{"formula": "theta-alumina", "sg": "C2/m", "case": "pair made of a F-for-O substitution and a Hf-for-Al substitution", "xc": "HSE06", "metastable transition level above valence band (+2/+1) [eV]": 4.90, "metastable transition level below conduction band (+2/+1) [eV]": 1.67, "metastable transition level above valence band (+1/0) [eV]": 4.77, "metastable transition level below conduction band (+1/0) [eV]": 1.80}
{"formula": "m-hafnium oxide", "case": "pair made of a Ba-for-Hf substitution and a Sc-for-Hf substitution", "xc": "PBE0", "metastable transition level above valence band (-2/-3) [eV]": 2.48}
{"formula": "β-gallium oxide", "sg": "C2/m", "case": "Ga self-interstitial", "xc": "PBE0", "metastable transition level above valence band (+3/+2) [eV]": 4.02, "metastable transition level above valence band (+2/+1) [eV]": 3.90}
{"formula": "monoclinic zirconia", "case": "pair made of an Al-for-Zr substitution and a N-for-O substitution", "xc": "HSE06", "metastable transition level above valence band (+2/+1) [eV]": 2.71, "metastable transition level below conduction band (+2/+1) [eV]": 2.50, "metastable transition level above valence band (-1/-2) [eV]": 2.25, "metastable transition level below conduction band (-1/-2) [eV]": 2.96}
{"formula": "tetragonal HfSiO₄ (hafnium silicate)", "sg": "I4₁/amd", "case": "pair made of a N-for-O substitution and a P-for-Si substitution", "xc": "HSE06", "remark": "N_O–P_Si(+5) may not be converged", "metastable transition level above valence band (+5/+4) [eV]": 1.51, "metastable transition level below conduction band (+5/+4) [eV]": 5.73}
{"formula": "HfZrO4", "sg": "Pc", "case": "Sr on Hf's site next to W on Hf's site, an ordered alloy", "xc": "r2SCAN", "remark": "the host may rearrange around Sr_Hf–W_Hf(+2)", "metastable transition level above valence band (+2/+1) [eV]": 0.16}
{"formula": "diamond (carbon)", "case": "pair made of Al at a substitutional site and a C self-interstitial", "xc": "r2SCAN", "metastable transition level above valence band (+1/0) [eV]": 0.62}
{"formula": "monoclinic InGaZnO₄ (IGZO)", "sg": "P2/m", "case": "pair made of a Sn-for-In substitution and a Ga-site vacancy, long-range-ordered alloy", "xc": "r2SCAN", "remark": "the host may rearrange around Sn_In–v_Ga(+1)", "metastable transition level above valence band (+1/0) [eV]": 0.03}
{"formula": "α-quartz silica", "case": "pair made of an Al-for-Si substitution and a Cu interstitial", "xc": "r2SCAN", "metastable transition level above valence band (0/-1) [eV]": 6.26}
{"formula": "β-silicon nitride", "case": "pair made of a Ge-for-Si substitution and an O-for-N substitution", "xc": "r2SCAN", "remark": "the host may rearrange around Ge_Si–O_N(-3); some electrons of Ge_Si–O_N(-3) may be the host's own", "metastable transition level above valence band (-2/-3) [eV]": 4.76}